First-principles data

At the MACE-MPA-0 (machine-learned potential) level, Ni3AgZn4 [Cmmm] shows a lowest zone-center optical phonon frequency (negative if imaginary) of 73.27 1/cm.
According to PBE, hexagonal FeMgB4 [P6/mmm, no. 191] has a lowest zone-center optical phonon frequency (negative if imaginary) of 180.4 1/cm.